First-principles data

compound & symmetry & case & theory & result \\
\hline
Sc$_4$TlAl & P$\bar{6}$m2, #187 & - & GGA-PBEsol & bulk modulus B$_0$ 74 GPa \\
SiSeS & P2$_1$/c, #14 & vanadium on the Si site & r²SCAN+rVV10, against HSE06's band edges & donor ionization energy 2.93 eV; acceptor energy level E$_A$ measured from the top of the valence band 2.01 eV; depth of the defect's deepest level from the nearer band edge 1.68 eV \\